Calculated properties

crystal; system; theory; nuclear quadrupole coupling constant of ¹¹B [MHz]; atomic spin population (Voronoi partitioning) [electrons]
hexagonal BN; O_{N}-V_{B} associate, at the measured lattice, charge -1, spin 1/2, about C2v symmetry, nucleus: B with 3 N at 1.39 to 1.47 Å, 1.39 Å from the atom with the most spin, mean of 2 alike; r2SCAN on HSE06 geometries; 3.64; -0.006